Calculated properties

With r2SCAN meta-GGA, we obtain for the (11-22) surface of Li2Fe2Ru2O9 (space group P-3c1) a surface energy of 1.25 J/m².
Calculations on Cs4MnCl6 (space group P4/mnc) with r2SCAN+U+rVV10 (remark: the magnetic order is undecided) yield a largest atomic moment of 4.48 μB, a magnetisation of 0.15 T and a lead of parallel spins over the best other order of 0.0 meV per magnetic atom.
Calculations on Cr₆Ru (space group R3̄) with r2SCAN meta-GGA yield a magnetic moment of 0.00 μB per atom.
Calculations on InTi₂RuO₅ (space group Cmcm) with r2SCAN+U yield a density of 5.74 g/cm³, an energy above competing phases of 331 meV/atom and a states at Fermi level of 0.16 per eV per atom.
With r2SCAN+U, we obtain for cubic rubidium trifluoromanganate a density of 4.29 g/cm³ and an energy above competing phases of -26 meV/atom. In experiments on it, the density is 4.298 g/cm³ (single crystal, 298 K, X-ray lattice constant).
With r2SCAN meta-GGA, we obtain for Ir2Au3 (space group Pmmn) a magnetic moment of 0.00 μB per atom.
With r2SCAN+U+rVV10, we obtain for BiCoGeO₅ (space group P2₁/c) a largest atomic moment of 2.92 μB and a magnetisation of 0.50 T.
Calculations on Ca₂VO₄F (space group P2₁/c) with r2SCAN meta-GGA yield a volume of 14.1 Å³ per atom.
With PET-MAD, harmonic, on a structure that the potential relaxed and DFT didn't, we obtain for GeSiN₂S (space group P1̄) a lowest optical phonon at Γ (negative if imaginary) by a learned potential of 16 cm⁻¹, a highest phonon at Γ without the LO shift by a learned potential of 1147 cm⁻¹, a lowest phonon among the waves that double the cell (negative if imaginary) by a learned potential of 5 cm⁻¹, a most imaginary phonon (negative, or 0 if there is none) by a learned potential of 0 cm⁻¹, a top of the phonon spectrum by a learned potential of 1147 cm⁻¹ and a mean phonon frequency by a learned potential of 465 cm⁻¹.
With r2SCAN+rVV10, we obtain for BiScTe₃ (space group R3m) a volume of 32.3 Å³ per atom.
Calculations on SrMoFe (space group Cmcm) with r2SCAN meta-GGA yield a formation energy of 0.20 eV per atom.
With r2SCAN meta-GGA, we obtain for Fe₂Co₃In (space group P3̄m1) a magnetic moment of 1.70 μB per atom.
With spin-polarised G0W0@r2SCAN (with r2SCAN+U's spin-orbit coupling added), we obtain for ZnFe₂Te₄ (space group I4̄) (start: r²SCAN) a band gap by G0W0 from r2SCAN with spin-orbit coupling of 0.83 eV, a splitting of the conduction edge between the spins by G0W0 from r2SCAN with spin-orbit coupling of 0.00 eV and a margin from the conduction edge up to the lowest empty d level by G0W0 from r2SCAN with spin-orbit coupling of 0.00 eV.
Calculations on Fe₇CoAlSn (space group R3m) with r2SCAN meta-GGA yield a largest atomic moment of 2.88 μB, a magnetisation of 1.79 T, a size of the spin polarisation at Fermi level of 53 % and a lead of parallel spins over the best other order of 34 meV per magnetic atom.
Calculations on Y₃ScSi₃ (space group Pnma) with r2SCAN meta-GGA (remark: the magnetic order is undecided) yield a largest atomic moment of 0.12 μB, a magnetisation of 0.07 T, a size of the spin polarisation at Fermi level of 14 % and a lead of parallel spins over the best other order of 2 meV per magnetic atom.
With r2SCAN+rVV10, we obtain for MgCoS₂ (space group P2₁/c) a largest atomic moment of 2.25 μB, a magnetisation of 0.00 T and a lead of parallel spins over the best other order of -120 meV per magnetic atom.
Calculations on MnVBO₄ (space group Pnma) with r2SCAN+U yield a density of 4.34 g/cm³ and an energy above competing phases of 16 meV/atom.
Calculations on Ti₂Nb₃Fe₁₀Sn₅ (space group I4/mmm) with r2SCAN meta-GGA yield a formation energy of -0.07 eV per atom.
Calculations on In₂WO₃ (space group R3̄) with r2SCAN meta-GGA yield a theoretical band gap of 0.00 eV.
Calculations on Fe₆TeO₁₂ (space group R3̄) with HSE06 hybrid DFT yield a theoretical least direct gap of 3.36 eV.
Calculations on zircon-type scandium orthovanadate (space group I4₁/amd) with r2SCAN meta-GGA yield a magnetic moment of 0.00 μB per atom.
Calculations on CuAlTeSe (space group Cc) with r2SCAN meta-GGA yield a formation energy of -0.57 eV per atom.
With r2SCAN meta-GGA, we obtain for CaSiAs2S6 (space group P1) a theoretical least direct gap of 1.82 eV.
With r2SCAN meta-GGA, we obtain for yttrium vanadate (space group Pbcn) (spin-restricted) a formation energy of -3.26 eV per atom.
With r2SCAN+U, we obtain for LiCuZnCrO4 (space group P2/m) (remark: the magnetic order is undecided) a largest atomic moment of 2.46 μB, a magnetisation of 0.31 T and a lead of parallel spins over the best other order of -29 meV per magnetic atom.
With r2SCAN+rVV10, we obtain for the (011̄4) facet of Y₃Zr₂N₄ (space group P3̄m1) a surface energy of 1.48 J/m².
With HSE06 hybrid DFT, we obtain for Zn₃Fe₂In₄Te₁₂ (space group I4̄2m) a theoretical least direct gap of 1.43 eV and a theoretical band gap with spin-orbit coupling of 1.26 eV.
With r2SCAN+U, we obtain for NiGaO₃ (space group R3) a largest atomic moment of 1.65 μB, a magnetisation of 0.25 T and a lead of parallel spins over the best other order of 3 meV per magnetic atom.
With r2SCAN+U, we obtain for CoMnTiO₄ (space group Imma) a shear modulus of 63 GPa and a Young's modulus of 166 GPa.
With r2SCAN meta-GGA, we obtain for ScCuGe (space group F-43m) a formation energy of -0.63 eV per atom.
With r2SCAN+DMFT at 600 K, paramagnetic, we obtain for ZnTi₆N₄ (space group Cmcm) a mass enhancement by DMFT of 1.18, an electronic heat capacity coefficient γ by DMFT, per formula unit of 13.9 mJ/(mol K²), an instantaneous local moment by DMFT of 1.57 μB, a lasting local moment by DMFT of 0.11 μB and a paramagnet's gap by DMFT of 0.0 eV.
With r2SCAN+rVV10, we obtain for FeGa₂S₅ (space group Pmn2₁) a volume of 18.7 Å³ per atom.